First-principles data

DFT-PBEsol predicts that LiC in P63/mmc, #194 has a formation energy per atom of 2.13 eV atom⁻¹. In the lab, Li2C2 (Immm) shows a formation enthalpy of -59.4 kJ/mol, or -0.154 eV/atom (298 K).

DFT-PBE gives MoPdGe in P4/nmm, #129 (remark: doubtful: it includes the strain energy of another functional's geometry) a formation energy per atom of -0.06 eV atom⁻¹.

rVV10 gives Mo3ReTe8 in Pmm2, #25 a formation energy per atom of -0.07 eV atom⁻¹.

WC predicts that Cu2MnSnS4 in Fmm2, #42 has a formation energy per atom of -0.41 eV atom⁻¹.

MACE-MPA-0 (machine-learned potential) predicts that Sc2Al2As3N in I4/mmm, #139 has a formation energy per atom of -0.79 eV atom⁻¹.

PET-OMat-S (machine-learned potential) gives InAl5N6 in R3, #146 a formation energy per atom of -1.18 eV atom⁻¹.

DFT-PBE gives PbSiGe2 in P3m1 a formation energy per atom of 0.23 eV atom⁻¹.

DFT-PBE predicts that CuInTe2 in R3m has a formation energy per atom of -0.17 eV atom⁻¹. Experimentally, CuInTe2 (I-42d) has a formation enthalpy of -107.1 kJ/mol.

DFT-PBEsol gives Ga3As2Sb in P3m1, #156 a formation energy per atom of -0.22 eV atom⁻¹.

DFT-PBE gives ordered GaSb0.75As0.25 in Cm, #8 a formation energy per atom of -0.17 eV atom⁻¹.

DFT-PBEsol gives InBi in F-43m a formation energy per atom of 0.05 eV atom⁻¹.

RPBE gives SnCd2Se2Te in P-3m1, #164 (remark: doubtful: it includes the strain energy of another functional's geometry) a formation energy per atom of -0.33 eV atom⁻¹.